Computed values

| Formula | Symmetry | Case | Functional | Remark | Formation energy [eV] |
|---|---|---|---|---|---|
| Al2In4NP5 | Pm | neutral interstitial P, 24-atom cell, chemical potentials of the pure elements | HSE | doubtful: it includes the strain energy of another functional's geometry | 1.92 |
| AlGa7As2Sb6 | Pm | neutral vacant Sb site (site 2 of 6), 32-atom cell, chemical potentials of the pure elements | MS-B86bl | doubtful: it includes the strain energy of another functional's geometry | 2.39 |
| Ba3ZnO4 | R-3c | neutral Ba-on-Zn antisite, 32-atom cell, from the pure elements | PET-OMat-S (machine-learned potential) | - | 0.38 |
| ZnSrB2O5 | C2 | neutral interstitial Zn, 27-atom cell, chemical potentials of the pure elements | PET-OMat-S (machine-learned potential) | - | 2.31 |